Calculated properties

Q: What does r²SCAN give for a silver interstitial in alpha-aluminium oxide in R-3c (μ_tot(q = +2) = 1 μB, μ_tot(q = +1) = 0 μB) (remark: the same atoms are lower as another defect)?
A: The generalised configuration coordinate offset ΔQ between the +2 and +1 charge states is 1.31 amu^½ Å and the maximum ionic displacement between the +2 and +1 charge states is 0.10 angstrom.

Q: What does DD-r2SCAN give for Ba on Hf's site next to Ta on Hf's site in monoclinic HfO2 in P21/c (net spin 0 μB at charge -1 and 1 μB at charge -2)?
A: The generalised configuration coordinate offset ΔQ between the -1 and -2 charge states is 2.69 amu^½ Å and the maximum ionic displacement between the -1 and -2 charge states is 0.27 angstrom.

Q: What does HISS give for substitutional sulfur in C (carbon) in Fd-3m (μ_tot(q = 0) = 0 μB, μ_tot(q = -1) = 1 μB)?
A: The generalised configuration coordinate offset ΔQ between the 0 and -1 charge states is 0.70 amu^½ Å and the maximum ionic displacement between the 0 and -1 charge states is 0.10 angstrom.

Q: What does HISS give for Mn on Hf's site in HfSiO4 in I41/amd (net spin 3 μB at charge 0 and 4 μB at charge -1)?
A: The generalised configuration coordinate offset ΔQ between the 0 and -1 charge states is 2.67 amu^½ Å and the maximum ionic displacement between the 0 and -1 charge states is 0.24 angstrom.